Computed values

Task: estimate the PET-MAD-S 1.6 (machine-learned potential) result for hexagonal Sc-Pd-Sn compound ScPd$_{2}$Sn (space group P6$_{3}$/mmc).
Answer: bulk modulus 114 GPa

Task: estimate the HSE06 result for monoclinic ordered Sc$_{2}$Sn$_{0.5}$Ge$_{0.5}$S (space group P2/m).
Answer: computed band gap 0.00 eV

Task: estimate the HSE06 result for Sc-site As in ScAlO$_{3}$ perovskite (space group Pnma) (substitution level 1/8).
Answer: computed widest gap near the Fermi level 5.463 eV and computed gap between filled and empty levels 5.463 eV

Q: What does AM05 give for orthorhombic tantalum vanadium germanide (TaVGe) (space group Pnma) (remark: doubtful: it includes the strain energy of another functional's geometry)?
A: The energy of formation is -0.47 eV per atom.

Q: What does r2SCAN give for Ti3Ni4Zn (space group C2/m)?
A: The density of states within about 0.4 eV of the Fermi level is 0.881 states/eV per atom.

Task: estimate the HSE06 result for the (11-20) facet of rhombohedral ordered Sc$_{0.4}$In$_{0.6}$N (space group R3m) (t$_{film}$ = 3.5 Å).
Answer: surface energy 1.35 J/m²

Q: What does rVV10 give for S_Br in PtCl2Br2 (space group P-1) (substituted fraction x = 1/14)?
A: The net spin moment of the cell is 1 μB and the largest spin moment on one atom is 0.490 μB.

Q: What does DD-r²SCANH give for monoclinic lanthanum yttrium thallium sulfide (LaYTl$_{2}$S$_{4}$) (space group P2/m)?
A: The computed widest gap near the Fermi level is 2.636 eV and the computed gap between filled and empty levels is 2.636 eV.

Task: estimate the OFR2 result for a neutral Ta-on-W antisite (site 2 of 3) in trigonal TaW$_{3}$S$_{2}$Se$_{6}$ (space group P3m1) (36 atoms per supercell).
Answer: density of states within about 0.4 eV of the Fermi level 0.297 states/eV per atom

Q: What does PBEsol give for orthorhombic lanthanum yttrium bismuth antimonide (La$_{3}$YBi$_{3}$Sb) (space group Amm2)?
A: The volume is 33.6 Å³ per atom.

Task: estimate the r2SCAN result for a neutral vacant Zn site in orthorhombic Cu-Zn-Al compound Cu$_{4}$ZnAl$_{3}$ (space group Pmma) (32 atoms per supercell).
Answer: mean outward shift of the defect site's first shell of neighbours -0.057 Å and largest shift of a host atom 0.143 Å

Q: What does r2SCAN give for the (0001) facet of hexagonal Au-Ag compound Au$_{3}$Ag (space group P6$_{3}$/mmc) (t$_{film}$ = 4.8 Å) (remark: doubtful)?
A: The density of states within about 0.2 eV of the Fermi level is 0.191 states/eV per atom.

Task: estimate the PBEsol result for a neutral H interstitial in monoclinic rubidium sodium thorium oxide (Rb$_{2}$Na$_{2}$ThO$_{4}$) (space group C2/m) (27-atom host supercell, chemical potentials taken from the elemental phases).
Answer: defect formation energy 0.59 eV

Task: estimate the HSE06 result for the (101) surface of Pt4NiAg (space group P4/mmm) (10.7 Å film) (remark: doubtful: it includes the strain energy of another functional's geometry).
Answer: surface energy 1.52 J/m²

Q: What does PBEsol give for a neutral O interstitial in tetragonal Y-Sc-Au compound Y$_{2}$ScAu$_{2}$ (space group P4/mbm) (30 atoms per supercell)?
A: The density of states within about 0.4 eV of the Fermi level is 1.044 states/eV per atom.

Q: What does LAK give for orthorhombic MgAg$_{2}$TeSe$_{4}$ (space group Imma)?
A: The density of states within about 0.4 eV of the Fermi level is 0.207 states/eV per atom.